Simulation summary

Q: What does r2SCAN meta-GGA give for an O atom (bonded to 1 Ga and 3 Zn; 3.88 Å from the defect) at an O vacancy (charge +2; the missing O was bonded to 1 In, 1 Ga and 1 Zn; nearest metals Zn at 1.9 Å, In at 2.2 Å, Ga at 2.5 Å, Ga at 3.2 Å and Ga at 3.3 Å) in low-density amorphous structure of InGaZnO<sub>4</sub> at 4.75 grams per cubic centimetre (remark: not checked against measurements; a learned potential made the glass; without the cell's charged background, about 0.2 eV higher per unit of positive charge; with the core hole its sign may differ)?
A: The initial-state O 1s binding energy relative to the average for oxygen in the defect-free film is -0.23 eV and the ΔE<sub>B</sub>(O 1s, initial state) with respect to the same site in the defect-free cell is 0.28 eV.